Q: What does vdW-DF-C09 give for NiPd3Sb6Sn2 (space group R-3) (+0.5% biaxial strain in the (10-10) plane)?
A: The D(E) averaged from about 0.4 eV below to about 0.4 eV above EF is 0.433 states/eV per atom.

Task: estimate the DFT-PBEsol result for Re5Sc (space group C2/m).
Answer: D(E) averaged from about 0.2 eV below to about 0.2 eV above EF 0.775 states/eV per atom, G_Hill 125.2 GPa, Young's modulus (Voigt–Reuss–Hill average) 329.4 GPa, VRH Poisson's ratio 0.315, longitudinal acoustic velocity (polycrystalline average) 5.088 km s⁻¹ and aggregate shear-wave velocity VS 2.643 km s⁻¹

Task: estimate the MACE-MPA-0 (machine-learned potential) result for SeTe7Zn8 (space group R3m).
Answer: elastic tensor component C44 18.08 GPa, VRH Poisson's ratio 0.306, longitudinal acoustic velocity (polycrystalline average) 3.732 km s⁻¹, aggregate shear-wave velocity VS 1.973 km s⁻¹ and Debye temperature from elastic constants 213.5 K

Task: estimate the LDA (VWN) result for distorted-rutile niobium dioxide (space group I41/a).
Answer: computed band gap 0.34 eV
Measurements on it find a band gap of 0.88 eV.

Q: What does DFT-r2SCAN give for GeIr8 (space group I4/mmm)?
A: The volume per atom is 14.4 Å3/atom.

Q: What does DFT (LDA) give for Ba2GeMg6Si2 (space group Ima2)?
A: The D(E) averaged from about 0.4 eV below to about 0.4 eV above EF is 0.387 states/eV per atom.

Task: estimate the r2SCAN+rVV10 result for RhCu2 (space group Cmcm) (on the lattice of NiCu2).
Answer: D(E) averaged from about 0.2 eV below to about 0.2 eV above EF 0.912 states/eV per atom

Task: estimate the DFT-r2SCAN result for Sc3AlN4 (space group P2/m) (+1.5% biaxial strain in the (100) plane, other dimensions held).
Answer: mean nearest-neighbour (NN) spacing 2.177 Å, distance from nitrogen to the closest atom in its first coordination shell 2.116 Å and maximum first-shell N–neighbour separation r_max 2.292 Å